Ba2CaRuO6 (110) [Fm-3m], t_film = 11.7 Å by r²SCAN (remark: not the ground state) -> surface energy per unit area 0.96 J/m²
TiCoSi [P-62m], vanadium replacing titanium, 1-in-9 replacement by GGA-PBEsol -> density of states within about 0.4 eV of the Fermi energy 0.749 states/eV per atom, electron spin polarization in an energy window around E_F 3.66 %, net magnetic moment of the simulation cell (spin only) 1.42 Bohr magnetons, highest spin magnetic moment among all atomic sites 0.551 Bohr magnetons
Ti5CrRh4 (110) [P4/mmm], t_film = 4.2 Å by HSE12 -> vacuum work function 4.11 eV
Ba5Bi2O2 (110) [C2/m], t_film = 10.3 Å by HSE06 -> ionization potential (IP) 3.46 eV
Mo2GaC MAX phase, antimony replacing molybdenum, 1-in-16 replacement by r²SCAN -> unit-cell edge length a 3.083 Å, c 13.24 Å, average distance from the impurity site to the 3 nearest atoms 2.586 Å, per-atom volume change ΔV/V_0 2.970 %
CaCuO2 [Cmcm] by N12 (remark: doubtful: the k-points may have missed a band edge, or a crossing of bands) -> density of states within about 0.4 eV of the Fermi energy 0.189 states/eV per atom
NbCrSi (10-10) [P-62m], t_film = 22.8 Å by GGA-PBEsol -> vacuum work function 4.35 eV
NbRh4Al5 [P4/mmm], tantalum replacing niobium, 1-in-4 replacement by GGA-PBEsol -> substitution energy E_sub 0.18 eV